First-principles data

Compound & Symmetry & Theory & Result \\
\hline
LaNi2B & P6222, No. 180 & r²SCAN & absolute value of eQV_zz/h at the nickel nucleus 22.4 MHz; highest-frequency Ni NQR line 11.8 MHz; electric field gradient Vzz at B -0.93 ×10²¹ V/m²; EFG asymmetry parameter η at the B site 0.31; absolute value of eQV_zz/h at the boron nucleus 0.911 MHz; highest-frequency B NQR line 0.463 MHz \\
FeCo7 & Im-3m, No. 229 & r²SCAN & V/N 11 Å^3/atom \\
Ni5Rh2Cu & I4/mmm, No. 139 & r²SCAN & plasma frequency 5.75 eV; root-mean-square Fermi velocity 4.26 ×10⁵ m/s; ρ0 × λ 7.85 ×10⁻¹⁶ Ω m²; minimum plasma frequency 5.36 eV; highest plasma frequency ωp in any direction 5.94 eV; ρλ product along the best axis 7.23 ×10⁻¹⁶ Ω m² \\
LaPdGeSi & Cmcm, No. 63 & r²SCAN & imaginary dielectric function ε2 (interband only) at 3 eV 12; imaginary dielectric function ε2 (interband only) at 5 eV 7.5 \\
BaSrSn2 & Amm2 & r²SCAN & calculated electronic band gap Eg with SOC included 0.00 eV \\
FrMnAlF6 & Imma & r2SCAN+U shifted to the HSE06 gap & direct absorption edge (α = 1 μm⁻¹) 6.76 eV; calculated absorption threshold measured from the band-gap energy 1.43 eV; direct absorption edge (α = 10 μm⁻¹) 9.15 eV; direct absorption coefficient at 589 nm 0.00 per μm; ideal solar cell efficiency for a 0.5 μm thick absorber with direct absorption only 0.0 % \\
HfRhAl & Pnma & r²SCAN & density of electronic states at εF 0.47 per eV per atom \\
NiCu3Zn2 & C2/m & r²SCAN & unscreened Drude ħω_p 6.28 eV; minimum principal-axis bare plasma energy ħω_p,min 5.22 eV; lowest bulk plasmon energy 11.23 eV; negative of the ratio of the real to the imaginary part of the permittivity at 633 nm 0.98; total solar absorptance of an opaque surface 26 %; VLT (10 nm film) 30 % \\
La2Co2GaC & Immm, No. 71 & r²SCAN & second-order elastic constant C11 163 GPa; second-order elastic constant C12 68.6 GPa; second-order elastic constant C13 63.3 GPa; second-order elastic constant C22 227 GPa; second-order elastic constant C23 34.6 GPa; second-order elastic constant C33 114 GPa \\
YIr2Zn4 & P42/mnm, No. 136 & r²SCAN & formation energy -0.4 eV per atom \\
CaPd2Al & Pmmn, No. 59 & r²SCAN & real part of the dielectric function at 633 nm -9.2; imaginary dielectric function ε2(633 nm) 9.6 \\
Na2HgPtI6 & P1, No. 1 & r2SCAN+rVV10 & Hg 5d PDOS per atom integrated over occupied states 9.9; normalized first moment of the occupied Hg 5d projected density of states about the VBM -6.62 eV; Pt 5d PDOS per atom integrated over occupied states 8.9; normalized first moment of the occupied Pt 5d projected density of states about the VBM -1.86 eV; I 5p PDOS per atom integrated over occupied states 5.4; normalized first moment of the occupied I 5p projected density of states about the VBM -1.94 eV \\